DFT results

- FrHg3F7 (C2/m): r2SCAN shifted to the HSE06 gap static index of refraction (electronic only) 1.75, high-frequency dielectric constant ε∞ 3.05, refractive index at 589 nm 1.78, zero-frequency electronic birefringence Δn(0) 0.031, Δn at 589 nm 0.039, Abbe's number 26
- Fr6PoO6 (R-3): r2SCAN+rVV10 shifted to the HSE06 gap static index of refraction (electronic only) 2.00, high-frequency dielectric constant ε∞ 4.00, refractive index at 589 nm 2.09, zero-frequency electronic birefringence Δn(0) 0.003, Δn at 589 nm 0.004, lowest photon energy with direct absorption coefficient α_dir ≥ 1 μm⁻¹ 2.86 eV
- TiAgCsO3 (C2/c): r2SCAN shifted to the HSE06 gap static index of refraction (electronic only) 1.94, high-frequency dielectric constant ε∞ 3.76, refractive index at 589 nm 1.99, zero-frequency electronic birefringence Δn(0) 0.026, Δn at 589 nm 0.023, Abbe's number 26
- HfMnMgSe4 (Imma): r2SCAN shifted to the HSE06 gap static index of refraction (electronic only) 2.67, high-frequency dielectric constant ε∞ 7.12, refractive index at 589 nm 3.13, zero-frequency electronic birefringence Δn(0) 0.151, Δn at 589 nm 0.323, lowest photon energy with direct absorption coefficient α_dir ≥ 1 μm⁻¹ 2.02 eV
- PbSr3H2 (Cmcm): r2SCAN+rVV10 shifted to the HSE06 gap static index of refraction (electronic only) 3.50, high-frequency dielectric constant ε∞ 12.2, refractive index at 589 nm 2.58, zero-frequency electronic birefringence Δn(0) 0.317, Δn at 589 nm 0.934, lowest photon energy with direct absorption coefficient α_dir ≥ 1 μm⁻¹ 0.87 eV
- ScSrKBr6 (P-31c): r2SCAN+rVV10 shifted to the HSE06 gap static index of refraction (electronic only) 1.75, high-frequency dielectric constant ε∞ 3.08, refractive index at 589 nm 1.79, zero-frequency electronic birefringence Δn(0) 0.014, Δn at 589 nm 0.015, Abbe's number 27
- VY3Li4O8 (C2): r2SCAN+U shifted to the HSE06 gap static index of refraction (electronic only) 1.85, high-frequency dielectric constant ε∞ 3.41, refractive index at 589 nm 1.87, zero-frequency electronic birefringence Δn(0) 0.018, Δn at 589 nm 0.019, Abbe's number 44
- C10H12ClNO3 (P21): r2SCAN+rVV10 shifted to the HSE06 gap static index of refraction (electronic only) 1.69, high-frequency dielectric constant ε∞ 2.87, refractive index at 589 nm 1.72, zero-frequency electronic birefringence Δn(0) 0.220, Δn at 589 nm 0.244, Abbe's number 35
- FeZr2S4 (Cm): r2SCAN shifted to the HSE06 gap static index of refraction (electronic only) 3.88, high-frequency dielectric constant ε∞ 15.1, refractive index at 589 nm 2.72, zero-frequency electronic birefringence Δn(0) 0.157, Δn at 589 nm 0.638, lowest photon energy with direct absorption coefficient α_dir ≥ 1 μm⁻¹ 0.81 eV
- Np2LiRb2S6 (C2/m): r2SCAN+rVV10 shifted to the HSE06 gap static index of refraction (electronic only) 2.66, high-frequency dielectric constant ε∞ 7.07, refractive index at 589 nm 2.53, zero-frequency electronic birefringence Δn(0) 1.020, Δn at 589 nm 0.372, lowest photon energy with direct absorption coefficient α_dir ≥ 1 μm⁻¹ 1.00 eV
- Sr3NiTa2O9 (P-3m1): r2SCAN+U shifted to the HSE06 gap static index of refraction (electronic only) 2.03, high-frequency dielectric constant ε∞ 4.11, refractive index at 589 nm 2.07, zero-frequency electronic birefringence Δn(0) 0.013, Δn at 589 nm 0.014, Abbe's number 35
- C14H20CuN10O8 (P-1): r2SCAN+rVV10 shifted to the HSE06 gap static index of refraction (electronic only) 1.65, high-frequency dielectric constant ε∞ 2.74, refractive index at 589 nm 1.67, zero-frequency electronic birefringence Δn(0) 0.233, Δn at 589 nm 0.246, Abbe's number 47